Computed values

crystal & symmetry & case & method & remark & result \\
\hline
4H-silicon carbide & P63mc, no. 186 & Sc-O pair (Sc_Si–O_C), hexagonal C site plus cubic (k) Si site, M(q = +1) = 0 μ_B, M(q = 0) = 1 μ_B & DD-r2SCAN & such values missed their lab check & vertical photoionization energy (electron release from charge 0) 2.09 eV; vertical emission energy if radiative (hole capture at charge 0) 1.41 eV \\
rutile titania & - & vanadium replacing Ti, total spin moment of 1 μB in the 0 charge state and 2 μB in the -1 charge state & r²SCAN & depends on the cell's size; such energies were too low in their lab check & vertical photoionization energy (electron release from charge -1) 1.24 eV \\
C-type yttria & - & Sc replacing Y, Y sublattice position coordinated by 6 O atoms, mean separation 2.28 Å, total spin magnetization 0 μB (charge state 0), 1 μB (charge state -1) & HISS & such values missed their lab check & vertical photoionization energy (electron release from charge -1) 1.72 eV \\
baddeleyite-type hafnia & - & Zr-La pair (Zr_Hf–La_Hf), total spin moment of 2 μB in the +1 charge state and 1 μB in the 0 charge state & HSE06 & the host also self-traps holes; such energies were too low in their lab check & vertical photoionization energy (hole release from charge +1) 1.82 eV \\
ordered Hf0.5Zr0.5O2 & Pc, no. 7 & vacancy-vacancy pair (V_O–V_O), two O sites: 2 Hf + 1 Zr at d̄ = 2.11 Å, and 2 Hf + 2 Zr at d̄ = 2.19 Å, M = 0 μB (q = -2), 1 μB (q = -3) & HSE06 & one charge is never the lowest (negative U); such energies were too low in their lab check & vertical photoionization energy (electron release from charge -3) 1.11 eV \\
alpha-aluminum oxide & R-3c, no. 167 & H-Si pair (H_i–Si_Al), total spin moment of 0 μB in the +2 charge state and 1 μB in the +1 charge state & HISS & it has rearranged away from the named sites; one charge is never the lowest (negative U); the pair isn't bound at some charges; such values missed their lab check & vertical photoionization energy (electron release from charge +1) 7.67 eV; vertical emission energy if radiative (hole capture at charge +1) 1.78 eV \\